{"compound": "trigonal N₃NbTiW", "space_group": "P3m1", "system": "neutral N monovacancy (V_N) (next to 3 Nb and 3 W), 24-atom cell, μi = μi(pure element)", "method": "BEEF-vdW", "defect formation energy [eV]": 3.3}
{"compound": "monoclinic ordered GaP₀.₁₂₅As₀.₅Sb₀.₃₇₅", "space_group": "Cm", "system": "neutral Sb monovacancy (V_Sb) (site 3 of 3), 32-atom cell, μi = μi(pure element)", "method": "MACE-MPA-0+D3(BJ) (machine-learned potential)", "defect formation energy [eV]": 2.1}
{"compound": "triclinic Al₂CdS₃Se", "space_group": "P1", "system": "neutral Cd antisite on the Al site (Cd_Al) (site 1 of 2), 35-atom cell, μi = μi(pure element)", "method": "N12", "remark": "doubtful: it includes the strain energy of another functional's geometry", "defect formation energy [eV]": 2.6}
{"compound": "trigonal Al₂Se₃ (aluminum selenide)", "space_group": "P3m1", "system": "neutral Se monovacancy (V_Se) (site 2 of 3), 45-atom supercell, Se-rich conditions", "method": "r²SCAN+D3(BJ)-ATM", "defect formation energy [eV]": 3.8}
{"compound": "monoclinic Cl₂I₄Rb₂Th", "space_group": "C2/m", "system": "neutral O in an interstitial position (Oᵢ), 36-atom cell, μi = μi(pure element)", "method": "r2SCAN", "defect formation energy [eV]": -0.8}
{"compound": "PaP2", "space_group": "P4/nmm", "system": "neutral Pa vacancy, 24-atom cell, P-rich", "method": "LDA+SOC", "remark": "doubtful: it includes the strain energy of another functional's geometry", "defect formation energy [eV]": 2.7}
{"compound": "monoclinic Ag₃F₇Pt", "space_group": "Cm", "system": "neutral Pt antisite on the Ag site (Pt_Ag) (8-fold site), 33-atom cell, μi = μi(pure element)", "method": "PBEsol", "defect formation energy [eV]": 2.7}
{"compound": "monoclinic ordered In₀.₆Ga₀.₄P₀.₂As₀.₈", "space_group": "Cm", "system": "neutral Ga antisite on the As site (Ga_As) (site 4 of 4), 30-atom cell, μi = μi(pure element)", "method": "HSE06", "remark": "doubtful: it includes the strain energy of another functional's geometry", "defect formation energy [eV]": 2.7}
{"compound": "Cd2Hg3ZnS6", "space_group": "P3m1", "system": "neutral S vacancy (site 5 of 6), 48-atom cell, from the pure elements", "method": "HSE06", "remark": "doubtful: it includes the strain energy of another functional's geometry", "defect formation energy [eV]": 2.3}
{"compound": "In2HfSe3", "space_group": "P21/m", "system": "neutral Hf interstitial, 48-atom cell, from the pure elements", "method": "optPBE-vdW", "remark": "doubtful: it includes the strain energy of another functional's geometry", "defect formation energy [eV]": 1.6}
{"compound": "trigonal PtS₆Zr₂", "space_group": "P3̄m1", "system": "neutral Zr antisite on the Pt site (Zr_Pt), 36-atom cell, μi = μi(pure element)", "method": "MACE-MPA-0+D3(BJ) (machine-learned potential)", "defect formation energy [eV]": -2.5}
{"compound": "triclinic MoO₃ (molybdenum trioxide)", "space_group": "P1", "system": "neutral O monovacancy (V_O) (site 3 of 12), 32-atom supercell, Mo-rich conditions", "method": "HSE06", "remark": "doubtful: it includes the strain energy of another functional's geometry", "defect formation energy [eV]": 1.2}
{"compound": "monoclinic ordered Ga₀.₅Al₀.₅As₀.₈₇₅Sb₀.₁₂₅", "space_group": "Cm", "system": "neutral As monovacancy (V_As) (site 7 of 7), 32-atom cell, μi = μi(pure element)", "method": "HSE06", "remark": "doubtful: it includes the strain energy of another functional's geometry", "defect formation energy [eV]": 4.0}
{"compound": "hexagonal Pd₆Sb₄Y", "space_group": "P6̄m2", "system": "neutral Sb monovacancy (V_Sb) (6-fold site), 33-atom cell, μi = μi(pure element)", "method": "PET-MAD-S 1.6 (machine-learned potential)", "defect formation energy [eV]": 1.3}
{"compound": "NbFe2Pd", "space_group": "P4/mmm", "system": "neutral Fe-on-Nb antisite, 32-atom cell, from the pure elements", "method": "BEEF-vdW", "remark": "doubtful: it includes the strain energy of another functional's geometry", "defect formation energy [eV]": 0.7}
{"compound": "monoclinic As₃GaIn₅P₃", "space_group": "Pm", "system": "neutral Ga interstitial (Gaᵢ), 24-atom cell, μi = μi(pure element)", "method": "SOGGA", "defect formation energy [eV]": 1.9}
{"compound": "trigonal Fe₈Nb₃Y", "space_group": "P3m1", "system": "neutral Fe monovacancy (V_Fe) (next to 6 Fe, 3 Nb and 3 Y), 36-atom cell, μi = μi(pure element)", "method": "r2SCAN", "defect formation energy [eV]": 2.0}
{"compound": "orthorhombic N₆WZr₃", "space_group": "Cmc2₁", "system": "neutral Zr monovacancy (V_Zr) (site 2 of 2), 40-atom cell, μi = μi(pure element)", "method": "HSE06", "remark": "doubtful: it includes the strain energy of another functional's geometry", "defect formation energy [eV]": 8.2}
{"compound": "rhombohedral NOZr₆", "space_group": "R3̄", "system": "neutral N monovacancy (V_N), 32-atom cell, μi = μi(pure element)", "method": "r²SCAN+rVV10", "defect formation energy [eV]": 4.3}
{"compound": "cubic ordered Ta₀.₂₅Nb₀.₇₅C", "space_group": "Pm3̄m", "system": "neutral C monovacancy (V_C) (next to 6 Nb), 32-atom cell, μi = μi(pure element)", "method": "r2SCAN", "remark": "doubtful", "defect formation energy [eV]": 0.4}
{"compound": "monoclinic NiSi₈Ti₅Zr₂", "space_group": "Pm", "system": "neutral Si monovacancy (V_Si) (site 3 of 8), 32-atom cell, μi = μi(pure element)", "method": "PBEsol", "defect formation energy [eV]": 1.9}
{"compound": "trigonal I₃K₂Rb", "space_group": "P3̄m1", "system": "neutral I monovacancy (V_I) (next to 3 K and 3 Rb), 24-atom cell, μi = μi(pure element)", "method": "HSE06", "remark": "doubtful: it includes the strain energy of another functional's geometry", "defect formation energy [eV]": 3.8}
{"compound": "trigonal CMoN₂Nb₂", "space_group": "P3m1", "system": "neutral N antisite on the C site (N_C), 24-atom cell, μi = μi(pure element)", "method": "optB88-vdW", "remark": "doubtful: it includes the strain energy of another functional's geometry", "defect formation energy [eV]": -1.3}
{"compound": "TiMo3Te8", "space_group": "Pmm2", "system": "neutral Ti-on-Mo antisite (site 2 of 3), 24-atom cell, from the pure elements", "method": "HSE06", "remark": "doubtful: it includes the strain energy of another functional's geometry", "defect formation energy [eV]": -0.5}
{"compound": "Ti4CuGaN2", "space_group": "P-6m2", "system": "neutral Ti vacancy (site 1 of 2), 32-atom cell, from the pure elements", "method": "LDA", "remark": "doubtful: it includes the strain energy of another functional's geometry", "defect formation energy [eV]": 4.0}
{"compound": "triclinic Cd₅HgMgTe₇", "space_group": "P1", "system": "neutral Mg antisite on the Cd site (Mg_Cd) (site 2 of 5), 28-atom cell, μi = μi(pure element)", "method": "HSE06", "defect formation energy [eV]": -0.9}
{"compound": "tetragonal I₄SeTl₂", "space_group": "I4/mmm", "system": "neutral O in an interstitial position (Oᵢ), 28-atom cell, μi = μi(pure element)", "method": "PBEsol", "defect formation energy [eV]": -1.0}
{"compound": "monoclinic ordered PdSe₀.₅S₁.₅", "space_group": "Pc", "system": "neutral Se monovacancy (V_Se), 24-atom cell, μi = μi(pure element)", "method": "HSE06", "remark": "doubtful: it includes the strain energy of another functional's geometry", "defect formation energy [eV]": 2.3}
{"compound": "rhombohedral Fe₉ScW₂", "space_group": "R3̄m", "system": "neutral Fe monovacancy (V_Fe) (12-fold site), 36-atom cell, μi = μi(pure element)", "method": "r2SCAN", "remark": "doubtful", "defect formation energy [eV]": 2.3}
{"compound": "In3AlAs4", "space_group": "R-3m", "system": "neutral Al-on-In antisite (site 1 of 2), 32-atom cell, from the pure elements", "method": "PET-OMAD-S (machine-learned potential)", "defect formation energy [eV]": -0.2}
{"compound": "V11Mo", "space_group": "Immm", "system": "neutral V vacancy (site 4 of 5), 24-atom cell, Mo-rich", "method": "r2SCAN", "defect formation energy [eV]": 3.0}
{"compound": "Ga4P2AsSb", "space_group": "P-4m2", "system": "neutral As-on-P antisite, 32-atom cell, from the pure elements", "method": "r2SCAN", "defect formation energy [eV]": 0.1}